| Compound | Symmetry | Case | Functional | Remark | Result |
|---|---|---|---|---|---|
| ordered SrMgSi₀.₅Ge₀.₅ | P4mm | Pb_Mg center, 1/8 substitution | vdW-DF-cx | doubtful: it includes the strain energy of another functional's geometry | substitution energy 1.18 eV |
| Co2 Cs4 F2 S1 Se3 | Cm | - | GW (G0W0@PBEsol) | - | calculated band gap 1.22 eV |
| Sr4CuAg3Zn2 | Cm | - | r2SCAN meta-GGA | - | volume 26.7 Å³ per atom |
| chalcopyrite cadmium germanium diarsenide | - | Cr_Ge center, x_Cr = 25% | DFT (PBEsol) | - | net spin moment of the cell 2 μB; largest spin moment on one atom 2.180 μB |
| Ag2 Au1 S2 | I4/mmm | N_S center, 1/10 substitution | rVV10 | - | substitution energy 3.22 eV |
| Ga3 Mg1 Sn4 Sr2 | P4̄m2 | - | DFT (PBEsol) | - | density of states within about 0.4 eV of the Fermi level 0.375 states/eV per atom |
| Ga1 Pt1 Sc1 | Pnma | - | DFT (PBEsol) | - | density of states within about 0.4 eV of the Fermi level 0.478 states/eV per atom |
| Al2 N6 Sc3 Y1 | C2/m | neutral Y_Sc center (site 2 of 2), supercell of 36 atoms | HSE06 hybrid DFT | - | calculated widest gap near the Fermi level 1.383 eV; calculated gap between filled and empty levels 1.383 eV |